DD-PBE0 on HSE06 geometries predicts that a Ru_i center in m-HfO2 (charge +3, spin 1/2, about Ci symmetry, nucleus: Hf with 7 O at 2.03 to 2.22 Å, 3.0 Å from the atom with the most spin, mean of 2 alike) (remark: hardly checked against measurements for such a metal; the isotropic part lacks core polarization) has an isotropic hyperfine coupling constant of ¹⁷⁷Hf of 7.55 MHz and a ¹⁷⁷Hf dipolar HFC A_dip (A∥ = A_iso + 2A_dip) of 0.40 MHz.